{"formula": "Cd3Zn2SSe4", "sg": "R3m", "case": "(11-20) surface, 6.2 Å film", "xc": "r²SCAN", "EA [eV]": 3.88}
{"formula": "BaLaNO", "sg": "Pca21", "case": "(100) surface, 11.1 Å film", "xc": "r²SCAN", "EA [eV]": 1.00}
{"formula": "ZrS2I2", "case": "Cl substituting for I in a sheet, 1 in 12", "xc": "PBEsol", "EA [eV]": 4.61}
{"formula": "FrLuS₂", "case": "thin (112̄0)-oriented layer, about 8 Å thick (on the ordered crystal's own axes), with Rb for the outermost Fr", "xc": "PBEsol", "EA [eV]": 2.13}
{"formula": "UBi₂O₆(112̄0) surface", "sg": "P3̄m1", "case": "3.9 Å film", "xc": "r²SCAN+D4", "EA [eV]": 3.90}
{"formula": "MgHgZn₂Te₄(112̄0) surface", "sg": "P3m1", "case": "4.4 Å film", "xc": "HSE06", "EA [eV]": 2.96}
{"formula": "SnPS₃", "sg": "R3̄", "case": "ultrathin sheet, 3 layers", "xc": "r²SCAN+rVV10", "EA [eV]": 4.10}
{"formula": "CdGeBr₄", "sg": "C2/m", "case": "ultrathin sheet, 1 layer", "xc": "HSE06", "EA [eV]": 3.37}
{"formula": "Sc₃AsTe₃(010) surface", "sg": "P2₁/m", "case": "7.9 Å film", "xc": "HSE06", "remark": "doubtful: this k-mesh is coarse for a metal", "EA [eV]": 4.27}
{"formula": "Mg3Hf2TiN6", "case": "(100) film, about 13 Å thick (on the ordered crystal's own axes), with Ca for the outermost Mg", "xc": "r²SCAN", "EA [eV]": 1.71}
{"formula": "Ca₄AlSn₃(101) surface", "sg": "I4/mcm", "case": "10.6 Å film", "xc": "r²SCAN", "EA [eV]": 3.09}
{"formula": "RaAs₂O₆(101̄1) surface", "sg": "P3̄1m", "case": "10.4 Å film", "xc": "HISS", "EA [eV]": 2.67}
{"formula": "hexagonal La₂O₃(101̄1) surface", "case": "8.9 Å film", "xc": "r²SCAN", "EA [eV]": 0.73, "measured": "La2O3 (P-3m1): electron affinity 1.9 eV"}
{"formula": "Bi₅SbS₃Te₆", "sg": "Cm", "case": "ultrathin sheet, 1 layer", "xc": "r²SCAN+D3(BJ)+SOC", "remark": "doubtful", "EA [eV]": 4.85}
{"formula": "Y₂Ge₃N₄O₃(100) surface", "sg": "P4̄2₁m", "case": "7.8 Å film", "xc": "PBEsol", "EA [eV]": 3.89}
{"formula": "AgAsO₃(110) surface", "sg": "C2/m", "case": "16.3 Å film", "xc": "LDA", "EA [eV]": 6.21}